Computed values

According to transition-state theory on HSE06-D3(BJ)//r2SCAN+rVV10 (no better than guessing on published processes), the initial uptake of (ethylcyclopentadienyl)(pyrrolyl)ruthenium with no inhibitor on amorphous Si3N4 with 4.3 NH2 and 4.3 NH per nm² versus amorphous SiO2 with 4.1 OH per nm² (precursor at 10 Pa) (remark: r2SCAN+rVV10 missed its lab check on sticking probabilities; first steps on ideal surfaces, not a film's selectivity; one patch of a glass that a learned potential made; the slab has a lower form; this approach missed its lab check on selectivity; uptake on SiO2 is rough) has a log10 of the uptake rate on Si3N4 over that on SiO2 (350 °C) of -7.4.